Computed values

compound, space group, case, functional, remark, result
"hydroxylated m-HfO₂(1̄11) surface (OH coverage: 2.3 nm⁻² terminal, 2.3 nm⁻² bridging)", -, "band of the bend of OH bonded to two Hf (mixed with the skeletal bend at OH bonded to two Hf; symmetric Hf-O stretch of OH bonded to two Hf; the 5th highest in wavenumber of 5 such; 2 modes per cell) at the reacting site after the step O-H* + HfCl4 → O-HfCl3* + HCl, cell area 1.3 nm²", r2SCAN+rVV10, "such values missed their lab check in r2SCAN+rVV10; the product may have lower forms; less sure, as it couples to atoms that were held", harmonic wavenumber of the lowest mode in the band 488 cm⁻¹; maximum harmonic wavenumber among the band's modes 493 cm⁻¹
bare Ru(0001) surface, -, "surface Ru atom (bonded to 9 Ru, and to N and Mo of the adsorbate; 0.2 Å above the adsorbate-free surface's top heavy atom; one of 3 alike) beside intact adsorbed Mo(NMe2)4, adsorption density 0.99 nm⁻²", PBEsol ΔSCF on r2SCAN+rVV10 geometries, "its lab check passed, but had no case like this", Ru 3d5/2 XPS peak position on a Fermi-referenced binding-energy scale calibrated with one measured line 279.98 eV; Ru 3d5/2 relative binding energy (substrate line set to zero) -0.01 eV
clean TiN(100), -, "MoF6 adsorbed on a full inhibitor layer of acetylacetone (enol) (bound by Hacac → C5H7O2* + ½ H2; 3.4 per nm²), 1.78 nm² supercell", rev-vdW-DF2//r2SCAN+rVV10, "not checked against measurements; its electronic state is in doubt; the adsorbed precursor is ionized, so this holds only at about one per cell", "molecular E_ads, negative for exothermic adsorption -1.72 eV"
bare a-InGaZnO₄, -, "surface In atom (bonded to 3 O, and to C of the adsorbate; 0.5 Å below the adsorbate-free surface's top heavy atom) beside reacted ZnMe2 (split into CH3Zn (on O) and CH3 (on In)), adsorption density 0.86 nm⁻²", HSE06 ΔSCF on r2SCAN+rVV10 geometries, "its lab check passed, but had no case like this; one small patch, and a learned potential made the glass; other products may be lower", In 3d5/2 relative binding energy (substrate line set to zero) -0.21 eV
the reaction Al(CH3CH(CH2)CH3)2* + RuCl4* → Al(CH3CH(CH2)CH3)2Cl* + RuCl3* on Al-terminated RuAl(100), -, -, RPBE//rev-vdW-DF2, "the barrier may be too low, as DFT didn't follow the whole path", E_a relative to separately adsorbed reactants 0.55 eV
TiPdGe, Pnma, "r2SCAN structure, axes b < a < c", PBEsol + Boltzmann transport with a constant relaxation time, the same calculation in r2SCAN missed its lab check on Hall coefficients for a constant mean free path, "ordinary R_H at 295 K (H ∥ a, low-field limit, negative if electron-like) -32.9 ×10⁻¹⁰ m³/C; ordinary R_H (B ∥ b, B → 0, 295 K) 53.6 ×10⁻¹⁰ m³/C; ordinary weak-field Hall coefficient at 295 K with the field along the c axis (negative for electron-like carriers) -0.002 ×10⁻¹⁰ m³/C; direction-averaged ordinary low-field Hall coefficient R_H at 295 K (negative for electrons) 6.90 ×10⁻¹⁰ m³/C"
"Ir(acac) + HI → IrH(acac)I (oxidative addition, gas phase)", -, acac: acetylacetonate, r2SCAN-D4//ωB97X-D3(BJ), the same calculation in ωB97M-V missed its lab check on transition metals' reaction enthalpies, enthalpy change from reactants to products at 298 K -293.9 kJ mol⁻¹
"clean (010) face of orthorhombic NiSi (Pnma, shortest axis b)", -, "F atom (bonded to W; F-W 1.83 Å; one of 2 alike) of intact adsorbed WF6, adsorption density 0.89 nm⁻²", r2SCAN on r2SCAN+rVV10 geometries, "the thin slab distorts; the surface is metastable, as it has a lower form; partly dissociated, with a bond stretched by over 18%; at best metastable, as a reacted form is lower", Bader charge on F in the ground state -0.59 e; atoms-in-molecules (AIM) charge on F with the core vacancy present and its charge counted 0.03 e; adsorbate Bader electron gain in the core-hole state (overstates charge transfer) 0.78; difference between the highest and lowest initial-state F 1s shifts of like atoms 0.12 eV
the gas-phase dissociation Mn2(CO)10 → Mn(CO)5 + Mn(CO)5, -, -, ωB97M-V//ωB97X-D3(BJ), not checked against measurements, ΔE_diss(0 K) 1.62 eV
0.5 ML O(3-fold hollow)/Mo(110)-(2×1), -, "surface Mo atom (bonded to O and 10 Mo, and to Cl of the adsorbate; 1.1 Å below the adsorbate-free surface's top heavy atom; one of 2 alike) beside intact adsorbed TaCl5, adsorption density 0.89 nm⁻²", r2SCAN+rVV10, "at best metastable, as a reacted form is lower", r(Mo-O) 2.05 Å; length of the shortest molybdenum–molybdenum bond 2.63 Å; largest bond length d(Mo–Mo) 3.18 Å; Mo(surface)-Cl(adsorbate) bond distance 2.65 Å
a free-standing (100) film of 7 cation layers cut from monoclinic (P21/c) Hf0.5Zr0.5O2, -, "Hf and Zr in alternate planes, bare", r2SCAN+rVV10, not checked against measurements, average bond length of 2-fold coordinated O at the surface with the lower vacuum level 2.04 Å; mean net Bader charge of O with 2 nearest-neighbor cations at the face with the lower E_vac -1.27 e; average bond length of 3-fold coordinated O at the surface with the lower vacuum level 2.08 Å; mean net Bader charge of O with 3 nearest-neighbor cations at the face with the lower E_vac -1.30 e
reaction CF₂=CH(g) + e⁻ → C₂HF⁺(g) + F(g) + 2e⁻, -, "parent molecule: 2,2-difluorovinyl radical", PBE0-D3(BJ)//ωB97X-D3(BJ), not checked against measurements, 0 K thermochemical limit for the reaction 13.84 eV
outward diffusion of F at the Si-terminated CoSi2(111) surface, -, "the most weakly bound atom of an adsorbed layer of 4.0 F atoms/nm² (2 per cell), with the others left on the surface, from its most stable site 2.58 to 5.16 Å deep to that up to 2.58 Å deep", RPBE + harmonic transition-state theory on rescaled rev-vdW-DF2 geometries and vibrations, "not checked against measurements; the thin clean slab is slightly more stable with its upper planes slid; a whole plane shifted sideways, so it may depend on the slab's size; the saddle leads to a state with a displaced host atom", lg(k/s⁻¹) at 200 °C 10.0; lg(k/s⁻¹) at 300 °C 10.5; lg(k/s⁻¹) at 400 °C 10.8
gas-phase dissociative ionization e⁻ + GaMe(PH3) → Ga(PH3)⁺ + CH3 + 2 e⁻, -, -, ωB97M-V//ωB97X-D3(BJ), not checked against measurements, 0 K thermochemical limit for the reaction 7.92 eV
"one Rh atom on suspended single-layer 1H-MoSe₂ with a vacancy cluster of one Mo plus three nearest-neighbour Se atoms, cut from the top face", -, "adsorbed from above, 77-atom sheet supercell", HSE06+rVV10 on r2SCAN+rVV10 geometries, -, energy of the highest occupied state referenced to the atom-side vacuum level -5.64 eV; LUMO energy relative to the vacuum level on the atom's side -4.63 eV
a-SiO₂ (4.1 OH/nm²), -, "etch step (*O)3Si(OH) + HCOOH(g) → (*O)2Si(OCHO)(OH) + *OH (HCOOH breaking the Si-O back bond), at the silicon atom originally bound to oxygen at 1.59, 1.62, 1.64 and 1.65 Å, with the 1.62 Å bond being cleaved, 1.45 nm² slab model", transition-state theory on RPBE//r2SCAN+rVV10, "r2SCAN+rVV10 missed its lab check on barriers; one patch of a glass that a learned potential made; one site of one small amorphous model; the saddle may be that of another motion; the surface is metastable, as it has a lower form", log10 of the reaction rate per free site in s⁻¹ from the gas phase at 1 Torr and 250 °C -11.4; log10 of the reaction rate per free site in s⁻¹ from the gas phase at 1 Torr and 600 °C -6.2; base-10 logarithm of the first-order rate constant in s⁻¹ for reaction of the adsorbed reactant at 25 °C -13.1; base-10 logarithm of the first-order rate constant in s⁻¹ for reaction of the adsorbed reactant at 250 °C -2.2; base-10 logarithm of the first-order rate constant in s⁻¹ for reaction of the adsorbed reactant at 600 °C 3.6